Computed values

RbNa5S6 in Amm2 by HSE06 hybrid DFT => computed minimum vertical band gap 2.930 eV
In$_{2}$Al$_{3}$P$_{4}$As in R3m by r2SCAN meta-GGA => computed minimum vertical band gap 2.139 eV